Computed values

Q: What does r2SCAN meta-GGA give for La6Au5Sn (No. 65)?
A: The Bader partial charge averaged over La sites is 1.46 e, the Bader partial charge averaged over Au sites is -1.49 e and the Bader partial charge averaged over Sn sites is -1.31 e.

Q: What does r2SCAN meta-GGA give for Cu7Ag (No. 2)?
A: The Bader partial charge averaged over Cu sites is 0.03 e and the Bader partial charge averaged over Ag sites is -0.18 e.

Task: estimate the r2SCAN+rVV10 result for Cs5Sb2Br2 (No. 64).
Answer: Bader partial charge averaged over Cs sites 0.75 e, Bader partial charge averaged over Sb sites -1.02 e and Bader partial charge averaged over Br sites -0.84 e

Q: What does r2SCAN+U give for BiNi2InO6 (No. 146)?
A: The Bader partial charge averaged over Bi sites is 2.53 e, the Bader partial charge averaged over Ni sites is 1.33 e, the Bader partial charge averaged over In sites is 1.98 e and the Bader partial charge averaged over O sites is -1.19 e.

Task: estimate the r2SCAN meta-GGA result for Li2AgAl (F-43m).
Answer: Bader partial charge averaged over Li sites 0.84 e, Bader partial charge averaged over Ag sites -1.89 e and Bader partial charge averaged over Al sites 0.20 e

Q: What does r2SCAN+rVV10 give for Li2PmTbTe4 (No. 10)?
A: The Bader partial charge averaged over Li sites is 0.91 e, the Bader partial charge averaged over Pm sites is 1.75 e, the Bader partial charge averaged over Tb sites is 1.77 e and the Bader partial charge averaged over Te sites is -1.33 e.

Task: estimate the r2SCAN meta-GGA result for Rh4Pt (No. 71).
Answer: Bader partial charge averaged over Rh sites 0.06 e and Bader partial charge averaged over Pt sites -0.26 e

Q: What does r2SCAN meta-GGA give for La6Zn5Al (No. 65)?
A: The Bader partial charge averaged over La sites is 1.10 e, the Bader partial charge averaged over Zn sites is -1.08 e and the Bader partial charge averaged over Al sites is -1.23 e.

Q: What does r2SCAN meta-GGA give for CsLaNb2O7 (P4/mmm)?
A: The Bader partial charge averaged over Cs sites is 0.90 e, the Bader partial charge averaged over La sites is 2.20 e, the Bader partial charge averaged over Nb sites is 2.84 e and the Bader partial charge averaged over O sites is -1.25 e.

Q: What does r2SCAN+rVV10 give for KPrTe4 (No. 125)?
A: The Bader partial charge averaged over K sites is 0.80 e, the Bader partial charge averaged over Pr sites is 1.72 e and the Bader partial charge averaged over Te sites is -0.63 e.

Task: estimate the r2SCAN+rVV10 result for InGaBr3 (No. 14).
Answer: Bader partial charge averaged over In sites 0.76 e, Bader partial charge averaged over Ga sites 0.97 e and Bader partial charge averaged over Br sites -0.58 e

Task: estimate the r2SCAN meta-GGA result for CaTi(PO4)2 (No. 15).
Answer: Bader partial charge averaged over Ca sites 1.70 e, Bader partial charge averaged over Ti sites 2.45 e, Bader partial charge averaged over P sites 3.89 e and Bader partial charge averaged over O sites -1.49 e

Q: What does r2SCAN+U give for CoTe2O5 (No. 60)?
A: The Bader partial charge averaged over Co sites is 1.47 e, the Bader partial charge averaged over Te sites is 2.39 e and the Bader partial charge averaged over O sites is -1.25 e.

Task: estimate the r2SCAN meta-GGA result for Sc3MgAu2 (No. 26).
Answer: Bader partial charge averaged over Sc sites 1.49 e, Bader partial charge averaged over Mg sites 1.42 e and Bader partial charge averaged over Au sites -2.95 e

Task: estimate the r2SCAN meta-GGA result for V5Ga4 (No. 139).
Answer: Bader partial charge averaged over V sites 0.46 e and Bader partial charge averaged over Ga sites -0.58 e

Task: estimate the r2SCAN+U result for CuSeO4 (cupric selenate) (No. 2).
Answer: Bader partial charge averaged over Cu sites 1.31 e, Bader partial charge averaged over Se sites 2.99 e and Bader partial charge averaged over O sites -1.07 e